formula  space group  method  result
SrCaMn(PO₄)₂  P1̄  r2SCAN+U  Λ50 (r2SCAN+U phonon BTE, 300 K) 16.2 nm; relative weight of four-phonon processes in the scattering of heat-conducting phonons at 300 K (r2SCAN+U Boltzmann transport) 10.0 %
MgMn₂Rh₂O₈  Imm2  r2SCAN+U  Λ50 (r2SCAN+U phonon BTE, 300 K) 163.6 nm; relative weight of four-phonon processes in the scattering of heat-conducting phonons at 300 K (r2SCAN+U Boltzmann transport) 2.3 %
monoclinic wolframite-type CuWO4  P2/c  r2SCAN+U  Λ50 (r2SCAN+U phonon BTE, 300 K) 27.9 nm; relative weight of four-phonon processes in the scattering of heat-conducting phonons at 300 K (r2SCAN+U Boltzmann transport) 7.6 %
AuCrO₄  P1̄  r2SCAN+U  Λ50 (r2SCAN+U phonon BTE, 300 K) 62.4 nm; relative weight of four-phonon processes in the scattering of heat-conducting phonons at 300 K (r2SCAN+U Boltzmann transport) 4.2 %; normalised phonon thermal conductivity κph/κph,bulk at grain size d = 50 nm and T = 300 K (r2SCAN+U) 45.7 %